Compound, Symmetry, System, Method, Remark, Result
reaction AlH(N(CH3)2)2* → AlH(N(CH3)2)* + N(CH3)2* on Al/Ni-terminated NiAl(110), -, -, optB88-vdW//rev-vdW-DF2, this method puts whole depositions too far uphill, reaction energy at infinite separation of the adsorbed species 0.68 eV
a-SiO2 with a surface OH coverage of 4.1 per nm², -, "reaction O-H* + GaMe3 → O-GaMe2* + CH4 (GaMe3 = trimethylgallium), 1.45 nm² supercell", rev-vdW-DF2//r2SCAN+rVV10, r2SCAN+rVV10 missed its lab check on barriers; one patch of a glass that a learned potential made; the slab has a lower form, surface reaction barrier starting from the adsorbed state 0.25 eV; ETS − E(separated reactants) -0.33 eV
gaseous IrOF⁻, -, "doublet, anion of: fluorooxoiridium", ωB97X-D3(BJ), -, zero point energy (ZPE) 0.106 eV
monoclinic HfO2, P21/c, "C on O's site next to S on O's site, charge +1, at a 3-fold site of O, C1 symmetry", HSE06 at r2SCAN's lattice, -, carbon–sulfur bond distance in the defect center 1.719 Å
gaseous Et2S, -, name: diethyl sulfide, ωB97M-V//ωB97X-D3(BJ), -, "ΔE_relax (cation, neutral geometry → cation geometry) -0.09 eV"
ZB GaAs, -, "copper in an interstitial position (Cu_i), charge state +1, free-carrier scattering neglected", r2SCAN + T-matrix and Boltzmann transport, "this method missed its lab check on dopants that give free carriers; the defect's scattering is probably a little low; rough, as an atom is too loosely held to be harmonic", defect concentration at which κ_latt(300 K) is 10% below its defect-free value 1.4e+19 cm⁻³; defect concentration at which κ_latt(300 K) is 50% below its defect-free value 2.1e+20 cm⁻³
AlBrI2 adsorbed on Al-terminated γ-TiAl(110), -, -, detailed balance with unit sticking on rev-vdW-DF2, "this method missed its lab check on binding energies; some starts fell apart, so it may be short-lived", log₁₀ of the desorption rate coefficient in s⁻¹ at 200 °C -5.8; log₁₀ of the desorption rate coefficient in s⁻¹ at 300 °C -1.8; log₁₀ of the desorption rate coefficient in s⁻¹ at 400 °C 1.0
monoclinic ZrO2, P21/c, "germanium replacing zirconium next to nitrogen replacing oxygen (GeZr–NO), charge -1, on the O site with 4 Zr at 2.15 to 2.27 Å, atom: Zr with 6 O at 2.06 to 2.28 Å and 1 N at 2.26 Å, 2.3 Å from the defect", HSE06 ΔSCF on r2SCAN geometries, "such values missed their lab check, which had only other elements", Zr 3d binding energy shift with respect to the pristine bulk -0.65 eV
amorphous phase of In-Ga-Zn-O with 4:1:1 cation stoichiometry, -, "O atom (bonded to 2 In, 1 Ga and 1 Zn; 3.74 Å from the defect) at interstitial H (charge +1; as a hydroxyl; nearest metals In at 2.6 Å, Zn at 2.6 Å, In at 2.7 Å, In at 2.8 Å and Ga at 3.2 Å)", r²SCAN, "not checked against measurements; a learned potential made the glass; without the cell's charged background, about 0.2 eV higher per unit of positive charge; with the core hole its sign may differ", "initial-state O 1s binding energy relative to the average for oxygen in the defect-free film 0.24 eV; initial-state contribution to the O 1s binding energy shift, referenced to the same atom with no defect present 0.11 eV"
SiClF3 on Si-terminated Mo5Si3(110), -, -, rev-vdW-DF2, -, zero-point energy change on adsorption (ΔZPE) 0.02 eV; net Bader charge of the adsorbate -0.06 e; Δφ on adsorption at 1.01 nm² per adsorbate 0.03 eV; top harmonic vibrational frequency of the adsorbed species 962 cm^-1
Cu in place of one Ru atom 3.0 Å below the Ru(10-10) surface, -, -, rev-vdW-DF2, -, height of Cu relative to the top atomic plane of the clean surface -3.04 Å; off-center displacement of Cu 0.04 Å; Cu–Ru NN distance 2.65 Å; Cu Bader charge 0.09 e; Δr_max (host atoms) 0.03 Å
4H-SiC, P63mc, "nitrogen in an interstitial position next to nitrogen in an interstitial position (N_i–N_i), 4H polytype, charge -1, spin 1/2, about C1 symmetry, nucleus: C with 2 N at 1.38 to 1.40 Å and 2 Si at 1.84 to 1.86 Å, 1.38 Å from the atom with the most spin", DD-PBE0 on HSE06 geometries, this charge is never the stable one, ¹³C Fermi contact term a -14.1 MHz; dipolar ¹³C hyperfine coupling constant T (A∥ = a_iso + 2T) 8.98 MHz; Voronoi atomic spin population ρ 0.073 electrons
otherwise clean Ge(001)-2×1 with in-plane strain ε∥ = −1.5%, -, "reaction H* + H* → H2(g) (recombinative desorption) at the two atoms of one dimer (Ge-H and Ge-H), 2.48 nm² surface cell", r2SCAN+rVV10, this method missed its lab check on barriers; a higher saddle may lie on the way; other bonds change too; the surface rearranged as it relaxed, activation energy 1.97 eV; reverse barrier from the adsorbed products 0.82 eV
an O vacancy near the interface of amorphous Al2O3 on amorphous In3GaZn2O8, -, "6.6 Å into the amorphous In3GaZn2O8 from interface 2, total charge +2, reaction: H in the O vacancy + H on a nearby anion → the vacancy + H2", r2SCAN + transition-state theory with a kT/h prefactor, one path at one site in one model; not checked against measurements, "decadic logarithm of the forward rate constant in 1/s, corrected for zero-point energy, at 125 °C -2.2; decadic logarithm of the forward rate constant in 1/s, corrected for zero-point energy, at 400 °C 4.2"
"SiPh(OMe)3 adsorbed on Si0.5Ge0.5(100)-(2×1), with one H on each dimer atom", -, "coverage 0.41 per nm², intact", RPBE-D3//r2SCAN+rVV10, not checked against measurements; one random arrangement of the alloy, E_ads (negative for stable adsorption) -0.50 eV
clean Si(001)-(2×1) surface, -, "reaction BH3(g) → BH2* + H* (dissociative adsorption; BH2 goes to the As atom and H to the Si atom) at the two atoms of one dimer (bare Si and bare As), 2.36 nm² surface cell", r2SCAN+rVV10, the saddle may be that of another motion, d(B–As) at the TS (bond formed) 1.95 Å; d(H–Si) at the TS (bond formed) 1.50 Å; TS bond length of the B–H bond that is cleaved 2.58 Å; minimum possible magnitude of the imaginary frequency at the saddle point 195 cm^-1
SiF2* → SiF* + F* on the Si-terminated (10-11) surface of hexagonal MoSi2, -, -, rev-vdW-DF2, this method missed its lab check, forward activation barrier from the adsorbed reactant 0.31 eV; transition-state energy referenced to the vapour-phase reactant -1.83 eV
a free-standing (110) film of 6 cation layers cut from tetragonal (P42/nmc) Hf0.5Zr0.5O2, -, "indexed on a 3.6 × 3.6 × 5.2 Å cell, Hf and Zr in alternate planes, at +1.5% biaxial strain, bare, held to its symmetry", r2SCAN+rVV10, not checked against measurements; keeps its phase only while its symmetry is held, average surface M–O_2c bond length 2.06 Å; average Bader charge of surface O_2c -1.27 e; average surface M–O_4c bond length 2.26 Å; average Bader charge of surface O_4c -1.35 e
first intermediate in the aqueous cleavage of the Si-Ge bond of Si(GeH3)(OH)2-GeH3 (a cluster model of SiGe) by water (helped by ethylenediamine), -, "3 further explicit waters, etchant at 1 mol/L, associative path; at this point: adduct", ωB97M-V/SMD//B3LYP-D4, -, Wiberg bond index (WBI) for the Si-Ge bond to the departing group 0.66; charge of the central Si in Knizia's intrinsic atomic orbital scheme 1.31 e; partial charge on the leaving germanium from intrinsic atomic orbital analysis -0.07 e
cubic BAs, F-43m, "Be on B's site, charge -1, no free-carrier scattering, 1e20 defects/cm³", r2SCAN + T-matrix and Boltzmann transport, this method missed its lab check on dopants that give free carriers, "κL (300 K, boundary MFP 20 nm) 21.9 W m-1 K-1; κL (300 K, boundary MFP 100 nm) 73.4 W m-1 K-1; κL (300 K, boundary MFP 1000 nm) 192 W m-1 K-1"
clean AlN(11-20), -, "neutral Y atom on Al's site, 1.07 nm² cell", r2SCAN+rVV10, "its k-points omit Γ, so the gap may be too wide", "highest occupied level of the slab (with Y in the third atomic layer, relative to vacuum) -5.97 eV; lowest unoccupied level of the slab (with Y in the third atomic layer, relative to vacuum) -2.04 eV; highest occupied level of the slab (with Y in the fourth atomic layer, relative to vacuum) -5.97 eV; lowest unoccupied level of the slab (with Y in the fourth atomic layer, relative to vacuum) -2.11 eV"
amorphous phase of In-Ga-Zn-O with 4:2:3 cation stoichiometry, -, "O atom (bonded to 2 In and 1 Ga; 3.73 Å from the defect) at an O vacancy holding one H (charge -1; as H on metal; the missing O was bonded to 3 In; nearest metals In at 1.4 Å, In at 2.1 Å, In at 2.3 Å, Zn at 2.9 Å and Zn at 3.3 Å)", r²SCAN, "such values missed their lab check; a learned potential made the glass; it may ionize in a larger cell; metals trap two of the electrons, and in HSE06 such forms are almost never as stable as charge +1", C_Q(¹⁷O) 4.93 MHz; quadrupole asymmetry parameter η 0.53
gaseous MnCl(CO)3, -, name: tricarbonylchloromanganese, PBE0-D3(BJ)//ωB97X-D3(BJ), -, ΔEel (quintet − singlet) 0.30 eV; electronic energy of the triplet state with respect to the singlet state 0.44 eV
Mg-substituted wurtzite ZnO (66.7% cation-site substitution), -, "(0001) film, equibiaxial strain +2%, one SQS realization, cell contents Mg32Zn16O48", GGA-PBEsol, not checked against measurements, piezoelectrically stiffened longitudinal sound velocity along the c axis 6.51 km/s